DFT results

Q: What does rSCAN give for K₄HClBr₂ (P2/m)?
A: The theoretical band gap is 4.19 eV.

Task: estimate the HISS result for SrHfP₂(112̄0) (R3m) (d_slab = 11.5 Å).
Answer: theoretical band gap 0.62 eV

Q: What does DD-r2SCANH give for TlCl₃ (C2/m)?
A: The theoretical band gap is 4.57 eV.

Task: estimate the HSE06+D3(BJ) result for a sheet of PtV2Se6 (C2/m) (1 layer).
Answer: theoretical band gap 0.00 eV